Simulation summary

With r²SCAN, we obtain for a (321) slab of Pu2C3-type Th2C3 (remark: perhaps lowered by a distortion) an E_surf of 1.49 J m⁻².

Calculations on tetragonal ThPt3Be in P4mm with PBEsol yield a D_calc of 16.30 g/cm^3, a decomposition energy (negative if stable) of 16 meV atom⁻¹ and an electronic DOS g(EF) of 0.30 per eV per atom.